- Mo(110)-(2×1)-O surface (0.5 ML, threefold hollow sites), reaction SiMe3(NMe2) → SiMe3* + NMe2* (dissociative adsorption), in-plane supercell area 1.12 nm²: r²SCAN+rVV10 (remark: this method missed its lab check on barriers) energy barrier measured from the adsorbed state 0.52 eV, energy of the transition state above the separated reactants -0.35 eV, reverse activation energy 1.35 eV, overall energy barrier (largest rise from any state to a later one) 0.52 eV
- CH₃C(C)CHC(C)CH₂* + O* → CH₃C(C)CHC(C)CH* + OH* on Ru(0001): harmonic transition-state theory on r²SCAN+rVV10//rev-vdW-DF2 (remark: the same calculation in rev-vdW-DF2 missed its lab check on barriers) 200 °C forward rate constant per site at unit coverages, log10(k/s⁻¹) -5.6, 300 °C forward rate constant per site at unit coverages, log10(k/s⁻¹) -2.3, 400 °C forward rate constant per site at unit coverages, log10(k/s⁻¹) 0.0, log10 of the reverse rate constant in s⁻¹ at 300 °C, per site at unit coverages 5.7
- methyl-terminated amorphous SiO₂ with residual OH (2.8 Si-CH₃ and 1.4 OH per nm²), a model of SiOCH, reaction O-H* + MoCl5 → O-MoCl4* + HCl, in-plane cell area 1.45 nm²: HSE06-D3(BJ)//r²SCAN+rVV10 (remark: r2SCAN+rVV10 missed its lab check on barriers; one patch of a glass that a learned potential made; the slab may have a lower form) reaction barrier from the adsorbed state 0.65 eV, saddle-point energy relative to the isolated reactants -0.22 eV
- amorphous InGaZnO4 of low density (4.75 g/cm³), O atom (bonded to 1 Ga and 2 Zn; to 1 In, 1 Ga and 2 Zn without the defect; 3.35 Å from the defect) at interstitial H (charge -1; as a hydroxyl; nearest metals Zn at 2.4 Å, In at 2.7 Å, In at 2.8 Å, Zn at 2.9 Å and In at 2.9 Å): r2SCAN meta-GGA (remark: not checked against measurements; a learned potential made the glass; metals trap two of the electrons, and in HSE06 such forms are almost never as stable as charge +1; includes a lasting rearrangement of the glass; without the cell's charged background, about 0.2 eV higher per unit of positive charge; with the core hole its sign may differ) O 1s BE shift (initial state only) vs. mean O BE of the defect-free film 0.36 eV, O 1s BE shift (initial state only, same atom, defective minus pristine) 0.02 eV
- bis(N,N'-diisopropylacetamidinato)cobalt adsorbed on hydroxylated α-Al2O3(0001), with 15.3 bridging OH per nm², intact molecule, surface coverage 0.73 nm^-2: rev-vdW-DF2//r²SCAN+rVV10 (remark: not checked against measurements) electronic adsorption energy ΔE_ads, exothermic negative -1.07 eV
- ferroelectric orthorhombic HfO₂, defect pair of a H interstitial defect and Si incorporated on the Hf sublattice, charge +1, C1 symmetry, local vibrational mode: the highest of 2, mainly a stretch of O-H: r2SCAN meta-GGA (remark: rough, as the stretch pulls hard on its neighbours) H→D isotope shift of the defect's harmonic vibrational frequency -940.5 1/cm, harmonic H/D frequency ratio with the defect's H replaced by D 1.375, harmonic wavenumber shift Δν for ¹⁸O-for-¹⁶O substitution at one oxygen atom 0.98 Å from the defect's hydrogen -10.6 1/cm
- InCl₃ adsorbate on Si(111) with a complete Si–H termination layer, intact molecule, surface coverage 0.87 nm^-2: ωB97M-V//r²SCAN+rVV10 (remark: not checked against measurements; counts from the monomer, though the vapour can be largely dimers) electronic adsorption energy ΔE_ads, exothermic negative -0.62 eV
- C-doped tetragonal HfO₂ (P42/nmc) with 6.25% of the cation sites substituted, cell and ions relaxed to zero stress, single Hf₃₀C₂O₆₄ SQS cell: DFT (PBEsol) (remark: not checked against measurements; the tetragonal cell is distorted, and is tetragonal only on average; the cell is held, and may deform if free) tr(ε∞)/3 5.00
- HfSi₂ (Cmcm, no. 63), Hf excess of 0.2 at.%: RPBE + transition-state theory with r²SCAN vibrations (remark: the same calculation in r2SCAN missed its lab check on diffusion in compounds; a lower path may exist) Arrhenius activation energy of the c-axis mass-transport diffusion coefficient of complete formula units (not a tracer coefficient) at 300 °C 2.48 eV, log10 Dc of whole formula units (Dc in cm²/s, net transport along c, not tracer) at 100 °C -38.8, log10 Dc of whole formula units (Dc in cm²/s, net transport along c, not tracer) at 300 °C -27.1, log10 Dc of whole formula units (Dc in cm²/s, net transport along c, not tracer) at 400 °C -23.9
- bare W(110) surface, MoO2Cl2 adsorbed on a full inhibitor layer of bis(dimethylamino)dimethylsilane (bound by SiMe2(NMe2)2 → SiC4H12N* + C2H6N*; 1.3 per nm²), less one molecule per cell,, in-plane cell area 1.48 nm²: optB88-vdW//r²SCAN+rVV10 (remark: not checked against measurements) ΔE_ads for the molecularly adsorbed state (negative = stable) -4.01 eV
- oxygen interstitial defect in amorphous In-Ga-Zn oxide of metal composition In:Ga:Zn = 2:3:1, at a site where it rests at charge 0 as a peroxide ion, with O bonded to Ga at 2.11 Å, In at 2.20 Å, In at 2.54 Å, and O bonded to Ga at 2.16 Å, In at 2.17 Å, In at 2.48 Å, Fermi level at the conduction band minimum, against ½O2: HSE06 (relaxed in HSE06) (remark: a learned potential made the glass; not checked against measurements, and a related check on crystals missed; one site in one model; includes a lasting rearrangement of the glass) formation energy of the defect in the -2 charge state -1.60 eV
- amorphous ternary oxide containing indium and zinc in a mole ratio of 1 to 2, 11 O atoms (those within 4 Å of the defect) at an O vacancy (charge +2; the missing O was bonded to 1 In and 3 Zn; nearest metals Zn at 2.0 Å, Zn at 2.2 Å, In at 2.4 Å, Zn at 2.7 Å and Zn at 3.3 Å): r2SCAN meta-GGA (remark: not checked against measurements; a learned potential made the glass; includes a lasting rearrangement of the glass; without the cell's charged background, about 0.2 eV higher per unit of positive charge) average defect-induced change in the initial-state O 1s binding energy of the same atoms 0.12 eV
- zinc-blende SiGe (F-43m), interstitial vanadium (V, which isn't a vacancy), an ordered alloy, net spin 3 μB at charge +2 and 4 μB at charge +1: HSE06 hybrid DFT (2+/+) charge transition level above the VBM 0.41 eV, (2+/+) charge transition level below the CBM 0.68 eV
- bixbyite In₂O₃ (Ia-3, no. 206), Fe incorporated on the In sublattice, charge +1, spin 2, on the In site with 6 O at a mean 2.19 Å, about C2 symmetry, nucleus: In with 6 O at 2.17 to 2.21 Å, 3.36 Å from the atom with the most spin, mean of 2 alike: HSE06 hybrid DFT (remark: the isotropic part lacks core polarization) smallest-magnitude principal value of the ¹¹⁵In hyperfine tensor 2.39 MHz, intermediate-magnitude principal value of the ¹¹⁵In hyperfine tensor 3.14 MHz, principal ¹¹⁵In hyperfine coupling constant of largest magnitude 4.50 MHz
- fcc Al(111) under a thin melt-quenched SiO2 layer deposited with about 4 extra O atoms per nm², layer areal density 42 atoms/nm², average of 2 samples, 111 Å² in-plane cell: r2SCAN meta-GGA (remark: a learned potential made the layer) mean Al–O bond distance across the interface between added atoms and substrate 1.83 Å, mean Al–Si bond distance across the interface between added atoms and substrate 2.54 Å
- hydroxylated monoclinic ZrO₂(-111) surface with a bridging OH density of 4.5 nm⁻², reaction O-H* + AlMe2Cl → O-AlMeCl* + CH4 (first ligand exchange), in-plane supercell area 1.33 nm²: transition-state theory on RPBE//r²SCAN+rVV10 (remark: r2SCAN+rVV10 missed its lab check on barriers; a lower path may exist) log10 k (s⁻¹) for barrier crossing from the adsorbed state, 100 °C 6.7, log10 k (s⁻¹) for barrier crossing from the adsorbed state, 200 °C 8.1, log10 k (s⁻¹) for barrier crossing from the adsorbed state, 300 °C 9.0, log10 k (s⁻¹) for barrier crossing from the adsorbed state, 400 °C 9.6
- gas-phase dissociative electron attachment e⁻ + TeMe(SH) → Te(SH)⁻ + CH3: PBE0-D3(BJ)//ωB97X-D3(BJ) (remark: not checked against measurements) thermodynamic energy threshold E_thr at 0 K 0.20 eV